| formula | space group | system | functional | remark | result |
|---|---|---|---|---|---|
| Zr6N2O | Pnnm | - | DFT-LDA | - | density of states within about 0.4 eV of the Fermi energy 0.728 states/eV per atom |
| Ti5NbRu6 | Immm | - | HSE06 hybrid DFT | - | density of states within about 0.4 eV of the Fermi energy 0.235 states/eV per atom |
| tetragonal HfRuGa5 | P4/mmm, tetragonal | Sc dopant on a Hf site, sublattice concentration 1/4 | r2SCAN meta-GGA | - | density of states within about 0.4 eV of the Fermi energy 0.322 states/eV per atom |
| 211 MAX phase vanadium aluminum carbide | - | Cr dopant on a vanadium site, sublattice concentration 1/16 | optB86b-vdW | - | density of states within about 0.4 eV of the Fermi energy 0.579 states/eV per atom |
| tetragonal Mg3CrPt12 | P4/mmm, tetragonal | Ca dopant on a Mg site (site 1 of 2), sublattice concentration 1/6 | r2SCAN meta-GGA | - | density of states within about 0.4 eV of the Fermi energy 0.814 states/eV per atom; DOS spin polarization near EF 13.29 %; net spin magnetisation per cell 5.036 μB; max. atomic spin moment ms 3.150 μB |
| tetragonal La5CoSn | P4/mmm, tetragonal | - | GGA-PBEsol | - | density of states within about 0.4 eV of the Fermi energy 1.185 states/eV per atom |
| Mg3Y3Cu2Ga | P-62m | Li substituting for Mg, 1 in 9 | GGA-PBEsol | - | density of states within about 0.4 eV of the Fermi energy 0.729 states/eV per atom |
| trigonal Zr3Pt2AuAl3 | P31m, trigonal | neutral Au vacancy, 54-atom host supercell | optB88-vdW | - | density of states within about 0.4 eV of the Fermi energy 0.595 states/eV per atom |
| Zr8C3N2 | C2/m | - | GAM | - | density of states within about 0.4 eV of the Fermi energy 0.406 states/eV per atom |
| tetragonal Ni2ZrGe2 | P4/nmm, tetragonal | - | r2SCAN meta-GGA | - | density of states within about 0.4 eV of the Fermi energy 0.502 states/eV per atom |
| HfVMn4 | F-43m | Ta substituting for Hf, 1 in 4 | DFT-LDA | - | density of states within about 0.4 eV of the Fermi energy 1.516 states/eV per atom |
| BaIn3Bi2 | C2/m | - | r2SCAN meta-GGA | - | density of states within about 0.4 eV of the Fermi energy 0.370 states/eV per atom |
| tetragonal MgLaGa2Al | I-4m2, tetragonal | neutral Al antisite on the Mg site, 25-atom host supercell | r2SCAN meta-GGA | - | density of states within about 0.4 eV of the Fermi energy 0.418 states/eV per atom |
| trigonal Ag3In7Sn2 | P3m1, trigonal | neutral interstitial H atom, 36-atom host supercell | HSE06 hybrid DFT | - | density of states within about 0.4 eV of the Fermi energy 0.333 states/eV per atom |
| BaMg2PtAu | Fmm2 | - | GGA-PBEsol | - | density of states within about 0.4 eV of the Fermi energy 0.420 states/eV per atom |
| Ba3TaSn2O9 | P4/mmm | neutral Ta interstitial, 30-atom cell | mBEEF | - | density of states within about 0.4 eV of the Fermi energy 0.075 states/eV per atom |
| hexagonal Hf3C2Sn | P63/mmc, hexagonal | Bi dopant on a Sn site, sublattice concentration 1/6 | HSE06 hybrid DFT | - | density of states within about 0.4 eV of the Fermi energy 0.223 states/eV per atom |
| hexagonal Mg14NbCu | P-6m2, hexagonal | neutral interstitial H atom, 48-atom host supercell | r2SCAN meta-GGA | - | density of states within about 0.4 eV of the Fermi energy 0.432 states/eV per atom |
| cubic NiAu7 | Fm-3m, cubic | neutral native Au interstitial, 32-atom host supercell | r2SCAN meta-GGA | doubtful: the average over energy may be far from the value at the Fermi level itself, and can even change the other way | density of states within about 0.4 eV of the Fermi energy 0.408 states/eV per atom |
| IrSe2 | Pnma | Nb substituting for Ir (site 2 of 2), 1 in 16 | GGA-PBEsol | - | density of states within about 0.4 eV of the Fermi energy 0.278 states/eV per atom |
| orthorhombic ScCoP | Pnma, orthorhombic | neutral interstitial H atom, 24-atom host supercell | HSE06 hybrid DFT | - | density of states within about 0.4 eV of the Fermi energy 0.431 states/eV per atom |
| tetragonal ordered Zr0.25Ti0.75N | I4/mmm, tetragonal | B dopant on a N site (next to 4 Ti and 2 Zr), sublattice concentration 1/16 | MS1 | - | density of states within about 0.4 eV of the Fermi energy 0.375 states/eV per atom |
| tetragonal ruthenium dioxide (RuO2) | P42/mnm, tetragonal | Br dopant on an O site, sublattice concentration 1/16 | MS2 | - | density of states within about 0.4 eV of the Fermi energy 0.537 states/eV per atom |
| monoclinic ZrCu7Al5 | Cm, monoclinic | neutral Al vacancy (next to 4 Al, 6 Cu and 2 Zr), 26-atom host supercell | DFT-LDA | - | density of states within about 0.4 eV of the Fermi energy 0.404 states/eV per atom |